Simulation summary

[transition-state theory on r²SCAN+rVV10 (no better than guessing on published processes)] clean Co(0001) vs. amorphous SiO2 with 4.1 OH/nm², initial uptake of (cyclopentadienyl)tris(dimethylamido)hafnium with no inhibitor, under 10 Pa of precursor (remark: this method missed its lab check on sticking probabilities; first steps on ideal surfaces, not a film's selectivity; one patch of a glass that a learned potential made; the slab has a lower form; this approach missed its lab check on selectivity; uptake on Co(0001) may be too high): base-10 logarithm of the uptake rate on Co(0001) relative to SiO2 at 150 °C = 0.0, base-10 logarithm of the uptake rate on Co(0001) relative to SiO2 at 250 °C = 0.0, base-10 logarithm of the uptake rate on Co(0001) relative to SiO2 at 350 °C = 0.0